First-principles data

Task: estimate the LDA result for a (001)-oriented SrGeN$_{2}$ surface (P2$_{1}$/c, #14) (slab thickness = 10.5 Å) (remark: doubtful: it includes the strain energy of another functional's geometry).
Answer: E$_{surf}$ 1.32 J m⁻²

Task: estimate the vdW-DF result for the neutral Va$_{Ge}$ defect in Sr$_{4}$Zn$_{3}$Ge (Pmm2, #25) (pure-element reservoirs, 32-atom supercell) (remark: doubtful: it includes the strain energy of another functional's geometry).
Answer: defect formation enthalpy ΔH$_{f}$ 2.00 eV

Q: What does PBEsol give for CoRu$_{3}$Ag$_{6}$Cu$_{6}$ (Pm, #6)?
A: The average distance from Co to its 12 nearest neighbors is 2.670 angstrom and the average distance from Ru to its 12 nearest neighbors is 2.693 angstrom.

Task: estimate the PBEsol result for the (11-20) surface of Co3Ni2 (R-3m) (3.7 Å film).
Answer: average DOS within approximately ±0.2 eV of the Fermi level 1.440 states/eV per atom, spin polarization near the Fermi level -77.09 % and maximum atom-resolved spin moment 1.919 Bohr magnetons

Q: What does r2SCAN give for a (110)-oriented Y$_{3}$Ru$_{2}$Zn surface (P4/mmm, #123) (slab thickness = 9.6 Å)?
A: The E$_{surf}$ is 1.45 J m⁻².

Task: estimate the HSE06 result for a (110) slab of ordered Sr$_{0.5}$Ca$_{0.5}$Ag (slab thickness of about 11 Å).
Answer: calculated bandgap energy 0.00 eV

Q: What does LC-ωPBE give for Na2Te2AsPO10 (P1) (remark: doubtful: it includes the strain energy of another functional's geometry)?
A: The ΔE$_{mix}$ vs. P$\bar{1}$ NaTePO$_{5}$ and P$\bar{1}$ NaTeAsO$_{5}$ is 4.558 meV/atom.

Task: estimate the HSE03 result for the Nb$_{Co}$ defect in B2 cobalt monosilicide (dopant: Nb, 25%).
Answer: average DOS within approximately ±0.4 eV of the Fermi level 0.385 states/eV per atom and spin polarization near the Fermi level -22.10 %

Task: estimate the PBEsol result for a (11$\bar{2}$0)-oriented SrZnOTe surface (P6$_{3}$mc, #186) (slab thickness = 4.2 Å).
Answer: ionization energy 4.95 eV

Task: estimate the HSE06 result for Li$_{2}$MoOF$_{5}$ (Cm, #8) (remark: doubtful).
Answer: calculated widest gap in the density of states around E$_{F}$ 3.345 eV

Q: What does BEEF-vdW give for a neutral Co vacancy in Sc4RuCo (I422) (24-atom cell)?
A: The average DOS within approximately ±0.4 eV of the Fermi level is 1.133 states/eV per atom.

Task: estimate the PBEsol result for Fe$_{2}$IrRh$_{6}$ (C2/m, #12).
Answer: ΔH$_{f}$ -0.01 eV per atom